{"formula": "orthorhombic TaRh2Cu", "sg": "No. 47", "xc": "DFT-PBEsol", "calculated bandgap energy [eV]": 0.00}
{"formula": "trigonal barium arsenide (Ba3As2)", "sg": "No. 164", "xc": "BEEF-vdW", "cell volume per atom [Å³ per atom]": 39.1}
{"formula": "chalcostibite CuSbS2", "sg": "Pnma", "case": "-1.6% biaxial strain in the (001) plane", "xc": "DD-r2SCANH", "calculated bandgap energy [eV]": 1.68, "measured": "CuSbS2 (Pnma): band gap = 1.5 eV (direct, p-type)"}
{"formula": "triclinic Pt3Se2S6", "sg": "No. 1", "xc": "DFT-r2SCAN", "cell volume per atom [Å³ per atom]": 18.7}